Computed values

When an O atom (bonded to 1 In, 1 Ga and 1 Zn; 3.20 Å from the defect) at an O vacancy holding one H (charge +1; as H on metal; the missing O was bonded to 1 Ga and 3 Zn; nearest metals Ga at 1.7 Å, Zn at 2.0 Å, Zn at 2.3 Å, Zn at 2.6 Å and Ga at 3.8 Å) in amorphous InGaZnO4 of low density (4.75 g/cm³) is calculated with HSE06 on r2SCAN geometries (remark: such values missed their lab check; a learned potential made the glass), the quadrupole coupling C_Q of ¹⁷O is 4.39 MHz.